When Pt2LiB [P-3m1] is calculated with hybrid DFT (HSE06), the density of states within about 0.2 eV of the Fermi level is 0.187 states/eV per atom and the mean Fermi velocity is 7.291 10⁵ m/s.

When Au3Ag2 [C2/m] is calculated with MGGAC, the density of states within about 0.2 eV of the Fermi level is 0.246 states/eV per atom.

When Ba2Ta2Se2OF2 [I4/mmm] (same cell size and shape as Ba2V2Se2OF2) is calculated with PBEsol+SOC, the density of states within about 0.2 eV of the Fermi level is 0.411 states/eV per atom.

We ran rVV10 on TiSnS2Se2 [Pm] (at 6 GPa) and found that its density of states within about 0.2 eV of the Fermi level is 0.288 states/eV per atom.